First-principles data

Q: What does HSE06-D3(BJ)//r2SCAN+rVV10 give for the etch step (*O)3Si(OCH3) + HF(g) → (*O)3SiF + CH3OH(g) (HF replacing OCH3) on hydroxylated (101) face of α-cristobalite (SiO$_{2}$) bearing 4.9 Q³ silanols per nm² (1.63 nm² supercell) (remark: not checked against measurements)?
A: The E$_{ads}$ = E(surface + reactant) − E(surface) − E(reactant) is -0.71 eV, the E$_{rxn}$ (non-interacting products minus non-interacting reactants) is -0.25 eV, the final-state energy relative to the separated reactants (products still adsorbed) is -0.86 eV and the E$_{des}$ of the gaseous product is 0.61 eV.

Q: What does DFT-LDA give for HfO$_{2}$ (polar orthorhombic Pca2₁) doped with Sc on 18.8% of the cation sublattice and charge-balanced by vacancies on 4.69% of O sites (cell and ions relaxed to zero stress, single Hf$_{26}$Sc$_{6}$O$_{61}$ SQS cell, single-domain state, 1 along the long axis, 3 along P measured from the fluorite phase) (remark: not checked against measurements; the polar phase is strongly distorted; a more distorted form of the stress-free polar phase is lower)?
A: The piezoelectric coefficient d$_{31}$ is 25.4 pm/V, the piezoelectric coefficient d$_{32}$ is -6.1 pm/V, the piezoelectric coefficient d$_{15}$ is 4.5 pm/V and the piezoelectric coefficient d$_{24}$ is 18.7 pm/V.

Task: estimate the HSE06-D3(BJ)//r2SCAN+rVV10 result for the ligand transfer O* + BF3 → O-BF2* + F*, which hands F to a top In atom (originally bonded to 5 O) on clean (111) surface of bixbyite In$_{2}$O$_{3}$ (surface unit cell of 1.78 nm²) (remark: not checked against measurements).
Answer: E$_{ads}$ of the reactant prior to reaction (more negative = stronger binding) -1.89 eV

Task: estimate the B2GP-PLYP-D3(BJ)//ωB97X-D3(BJ) result for the gas-phase DI channel e⁻ + NbS$_{2}$ → 2e⁻ + NbS⁺ + S (remark: not checked against measurements; spin-contaminated).
Answer: minimum energy thermochemically required for the reaction at 0 K 12.43 eV

Task: estimate the r2SCAN-D4/SMD//B3LYP-D4 result for the NH$_{3}$-promoted aqueous-phase hydrolysis of the Si-O linkage in the SiF$_{3}$-OSi(OH)$_{3}$ cluster representing SiO$_{2}$ (plus 3 explicit H2O, etchant conc. 1 M, proceeding associatively) (remark: this method missed its lab check).
Answer: free energy of the pre-reaction complex with respect to the isolated reactants at 25 °C -9.3 kJ/mol, Gibbs free energy change at 25 °C from the separated reactants to transition state 1 (Si-O bond-forming step) 2.8 kJ/mol, ΔG(INT1, adduct) at 25 °C relative to separated reactants -2.9 kJ/mol, ΔG‡ of TS2 (2 H transfers) measured from the separated reactants at 25 °C -7.2 kJ/mol, second-intermediate free energy referenced to the free reactants (adduct, 25 °C) -54.2 kJ/mol and TS3 free energy referenced to the free reactants (Si-O bond making, 25 °C) -19.8 kJ/mol

Task: estimate the transition-state theory on r2SCAN+rVV10 (no better than guessing on published processes) result for the initial uptake of tricarbonyl(trimethylenemethane)ruthenium after the inhibitor butyltrihydroxysilane (100 Pa; a layer with a one-molecule gap in each cell wherever it stays) on bare TiN(100) against amorphous SiO$_{2}$ terminated by 4.1 OH per nm² (precursor partial pressure 10 Pa) (remark: this method missed its lab check on sticking probabilities; first steps on ideal surfaces, not a film's selectivity; one patch of a glass that a learned potential made; the limits are for a further step that takes 1 s or no time; the reference surface relaxed to a lower form; the slab has a lower form; this approach missed its lab check on selectivity; uptake on SiO2 may be too high; uptake on TiN(100) may be too low).
Answer: lower bound on log₁₀(r_TiN(100)/r_SiO$_{2}$) at 150 °C -37.0, lower bound on log₁₀(r_TiN(100)/r_SiO$_{2}$) at 250 °C -30.1, lower bound on log₁₀(r_TiN(100)/r_SiO$_{2}$) at 350 °C -25.3, upper bound on log10(r_TiN(100)/r_SiO$_{2}$) at 150 °C -34.9, upper bound on log10(r_TiN(100)/r_SiO$_{2}$) at 250 °C -25.9 and upper bound on log10(r_TiN(100)/r_SiO$_{2}$) at 350 °C -19.8

Task: estimate the transition-state theory on PBE0-D3(BJ) on r2SCAN+rVV10 geometries result for one Xe atom in OSG (SiCOH) with one methyl group per Si atom (modeled as Si$_{22}$C$_{22}$O$_{33}$H$_{66}$) (remark: not checked against measurements; the glass is a bond-switching model; uncertain by an order of magnitude or more; a real film may be far more permeable; in some cells what the saddle joins is unconfirmed, or the barrier is only a lower bound for its path, or one of the path's saddles is unconfirmed, so the barrier may be too low, or a lower path may be missing, or the top is approximate, as no saddle converged).
Answer: 5-cell median of log₁₀ permeability at 25 °C in the dilute limit, with permeability in mol·m/(m²·s·Pa) -21.4, 5-cell median of log₁₀ permeability at 200 °C in the dilute limit, with permeability in mol·m/(m²·s·Pa) -18.7 and 5-cell median of log₁₀ permeability at 400 °C in the dilute limit, with permeability in mol·m/(m²·s·Pa) -17.2

Task: estimate the r2SCAN+rVV10 result for a free-standing (010) film of 6 cation layers cut from polar orthorhombic (Pmn21) HfO2 (indexed on a 3.4 × 5.1 × 3.8 Å cell, bare) (remark: not checked against measurements).
Answer: average bond length d$_{avg}$ in cation layer 1 from the surface (mean of both sides of the slab) 2.064 angstrom, average bond length d$_{avg}$ in cation layer 2 from the surface (mean of both sides of the slab) 2.112 angstrom and average bond length d$_{avg}$ in cation layer 3 from the surface (mean of both sides of the slab) 2.127 angstrom

Task: estimate the transition-state theory on optB88-vdW//r2SCAN+rVV10 result for MoCl5 adsorbed on a full inhibitor layer of aniline (bound by aniline + OH* → C6H6N* + H2O; 2.7 per nm²), less one molecule per cell, on amorphous TiO$_{2}$ with 4.1 OH/nm² (1.46 nm² surface unit cell) (remark: not checked against measurements; one patch of a glass that a learned potential made; with estimated vibrations).
Answer: Arrhenius activation energy of molecular desorption at 400 °C 1.73 eV, log10 of the rate constant for non-dissociative desorption in s⁻¹ at 250 °C 1.8, log10 of the rate constant for non-dissociative desorption in s⁻¹ at 400 °C 5.6 and log10 of the rate constant for non-dissociative desorption in s⁻¹ at 550 °C 7.9

Task: estimate the r2SCAN ΔSCF on r2SCAN+rVV10 geometries result for an Al atom (bonded to 3 C, and to O of the surface) of intact adsorbed AlEt3 on hydroxylated α-Al$_{2}$O$_{3}$(0001) slab carrying 15.3 bridging OH groups per square nanometer of surface (adsorbed at an areal density of 0.73/nm²) (remark: its lab check passed, but had no case like this).
Answer: Al 2p3/2 BE shift from the substrate signal -0.89 eV, initial-state contribution to the Al 2p3/2 core-level shift relative to the substrate peak -0.83 eV and Al 2p3/2 XPS shift due to final-state effects, measured from the substrate's own peak -0.06 eV

Task: estimate the r2SCAN meta-GGA result for an O atom (bonded to 3 In and 1 Ga at 1.90 to 2.48 Å) in amorphous indium gallium oxide with an atomic In:Ga ratio of 3:1 (sample 2, generated by quenching, no defect introduced) (remark: such values missed their lab check; a learned potential made the glass).
Answer: NQCC C_Q for ¹⁷O -2.34 MHz and electric-field-gradient (EFG) asymmetry η 0.77

Task: estimate the r2SCAN meta-GGA result for an O atom (bonded to 1 In, 1 Ga and 1 Zn; 3.36 Å from the defect) at interstitial H (charge -1; as a hydroxyl; nearest metals Ga at 2.4 Å, In at 2.7 Å, Ga at 2.7 Å, In at 2.9 Å and Ga at 3.2 Å) in amorphous InGaZnO$_{4}$ quenched at 3 K/ps (remark: not checked against measurements; a learned potential made the glass; it may ionize in a larger cell; metals trap two of the electrons, and in HSE06 such forms are almost never as stable as charge +1; without the cell's charged background, about 0.2 eV higher per unit of positive charge; with the core hole its sign may differ).
Answer: initial-state O 1s core-level shift (CLS) from the mean O binding energy in the defect-free film -0.10 eV and O 1s binding energy shift in the initial-state approximation, relative to the same atom without the defect -0.23 eV

Task: estimate the transition-state theory on r2SCAN+rVV10 result for the reaction Hf(OtBu)4 → C16H35HfO4* + H* (by C-H scission; Hf(OtBu)4 = tetrakis(tert-butoxo)hafnium) at a full inhibitor layer of butylphosphonic acid (bound by BuPO3H2 → PC4H10O3* + ½ H2; 5.7 per nm²) on bare Ru(0001) (1.57 nm² cell, gas at 10 Pa) (remark: not checked against measurements; a surface atom is drawn up, over an unknown barrier; from a constrained structure, not a true saddle; its electronic state is in doubt; the final products' energy is unknown; the reference layer relaxed to a lower form; with estimated vibrations).
Answer: log10 of the site-normalized net reaction rate in s⁻¹ at 150 °C, with competing channels neglected -100.4, log10 of the site-normalized net reaction rate in s⁻¹ at 250 °C, with competing channels neglected -82.3 and log10 of the site-normalized net reaction rate in s⁻¹ at 350 °C, with competing channels neglected -70.0

Q: What does HSE06 on r2SCAN geometries give for As on Si's site at the Si core of the basal 30° Shockley partial in SiC in P63mc (4H polytype, Burgers vector 1/3⟨1-100⟩, line along ⟨11-20⟩, glide plane (0001), core structure: glide set, with its core atoms paired along the line, one defect per 12.3 Å of line) (remark: not checked against measurements)?
A: The equilibrium charge state q at the dislocation core for E$_{F}$ = E$_{VBM}$ + E$_{g}$/2 is 1 e and the thermodynamically stable defect charge state in bulk, midgap Fermi level is 1 e.

Task: estimate the r2SCAN-D4//ωB97X-D3(BJ) result for gaseous Sn(acac) (name: (acetylacetonato)tin) (remark: not checked against measurements).
Answer: vertical ionization potential 5.85 eV, adiabatic IP 5.67 eV and vertical electron affinity EA_v 0.19 eV

Q: What does rev-vdW-DF2 give for an ordered monolayer of the thiol C4H10S (R-SH → RS* + ½ H2, R = butyl) on clean Ni(111) single-crystal surface (packing density 3.85 molecules/nm², 1 per supercell) (remark: this kind of calculation missed its lab check)?
A: The monolayer thickness (top atom of the uncoated surface to top atom of the molecules, excluding H) is 4.9 angstrom.